Compound  Space group  Functional  avg. 1NN shell distance (In site) [angstrom]
In2BNP2  Cm  r²SCAN  2.213
LaInSe2  P2_1/m  r²SCAN  2.661
In4N2S2Se  C2/m  HSE  2.177